Calculated properties

| Compound | Symmetry | Method | Spin contribution to the total magnetic moment with SOC [μB per formula unit] |
|---|---|---|---|
| BiCaO₆Sr₂ | C2/m | r2SCAN meta-GGA | 1.00 |
| Nb6PtSn | Pm-3 | r2SCAN meta-GGA | 0.58 |
| GaLa₄NTe | Cmcm | r²SCAN+rVV10 | 0.21 |
| Hf | Fmm2 | r2SCAN meta-GGA | 0.15 |
| Ba₅InPt₂ | I4/mcm | r2SCAN meta-GGA | 0.40 |
| As₄Bi₆NaO₂₀ | P1̄ | r2SCAN meta-GGA | 0.98 |
| AcO₂₀Pa₉ | P1̄ | r2SCAN meta-GGA | 3.19 |
| Al₂La₅Sn | I4/mcm | r2SCAN meta-GGA | 0.16 |